Computed values

1. Ca2TeSe2 (I4/mmm, #139), on the lattice of Ba2TeSe2: PBE0 calculated band gap 1.8 eV